First-principles data

At the HSE06 level, Mg substituting for Sc (next to 4 Ag, 3 Ga and 1 Zn) in Sc4Ag2ZnGa (R-3m) (1 in 16) shows an average DOS within approximately ±0.4 eV of the Fermi level of 0.479 states/eV per atom. According to r2SCAN+SOC, the (110) surface plane of RhPt5Pd4 (P4/mmm, no. 123) (3.9 Å film) has an average DOS within approximately ±0.2 eV of the Fermi level of 1.546 states/eV per atom. According to HSE06, the (101) surface plane of Hf4MoGe3 (I4/mcm, no. 140) (9.3 Å film) (remark: doubtful: it includes the strain energy of another functional's geometry) has a surface formation energy of 1.94 J/m2. According to HSE06, the (110) surface plane of Ti5MoZn4 (P4/mmm, no. 123) (6.7 Å film) has an electron work function of 4.41 eV. At the PET-MAD-S 1.6 (machine-learned potential) level, a neutral Nb vacancy (site 4 of 5) in Nb14WZn (P4/mmm, no. 123) (32-atom cell, from the pure elements) shows a ΔEf of 3.09 eV. At the r2SCAN+D4 level, KRb5Br6 (Cm) shows an orientationally averaged electronic relative permittivity εr,∞ of 2.430 and a zero-frequency electronic refractive index (directional average) of 1.559. At the r2SCAN level, the (110) surface plane of platinum (I4/mmm, no. 139) (7.1 Å film) shows an average DOS within approximately ±0.2 eV of the Fermi level of 1.664 states/eV per atom. According to MS0, a neutral Pt vacancy (site 1 of 4) in Ca2Pt7ZnP3 (I-4m2, no. 119) (26-atom cell, from the pure elements) (remark: doubtful: it includes the strain energy of another functional's geometry) has a ΔEf of 1.57 eV.